K2NiF4-type Ca2SiO4 by a fit to the RPA's screening (on r2SCAN's bands) → inverse screening length μ 1.52 Å⁻¹
orthorhombic Sr2La2O5 in Cmcm by a fit to the RPA's screening (on r2SCAN's bands) → inverse screening length μ 1.38 Å⁻¹
Ba3Hf2O7 in I4/mmm by a fit to the RPA's screening (on r2SCAN's bands) → inverse screening length μ 1.40 Å⁻¹
trigonal BaCu2SnS4 in P3_121 by a fit to the RPA's screening (on r2SCAN's bands) → inverse screening length μ 1.23 Å⁻¹
TaSbO4 in P-1 by a fit to the RPA's screening (on r2SCAN's bands) → inverse screening length μ 1.34 Å⁻¹
MgIn2S4 in Fd-3m by a fit to the RPA's screening (on r2SCAN's bands) → inverse screening length μ 1.25 Å⁻¹
GaGeO3 in P-31m by a fit to the RPA's screening (on r2SCAN's bands) → inverse screening length μ 1.38 Å⁻¹
CuAlTe2 in I-42d by a fit to the RPA's screening (on r2SCAN's bands) → inverse screening length μ 1.18 Å⁻¹